crystal & space group & system & functional & remark & axial ⁹¹Zr hyperfine coupling b (A∥ = a + 2b) [MHz] \\
\hline
HfZrO4 & Pc & (F_O + La_Zr) complex, polar orthorhombic phase, Hf and Zr in alternate (001) planes, charge -1, spin 1/2, on the O site with 1 Hf and 2 Zr at a mean 2.11 Å, about C1 symmetry, nucleus: Zr with 7 O at 2.07 to 2.22 Å, 3.3 Å from the atom with the most spin & DD-PBE0 on HSE06 geometries & hardly checked against measurements for such a metal; this charge is never the stable one; the orbital term is left out, and may be large; the isotropic part lacks core polarization & -3.39 \\
monoclinic ZrO2 & - & (C_O + Nb_Zr) complex, charge 0, spin 1/2, on the O site with 4 Zr at a mean 2.21 Å, about C1 symmetry, nucleus: Zr with 6 O at 2.04 to 2.32 Å and 1 C at 2.27 Å, 2.27 Å from the atom with the most spin & PBEsol on HSE06 geometries & hardly checked against measurements for such a metal; this charge is never the stable one; the isotropic part lacks core polarization & -5.24 \\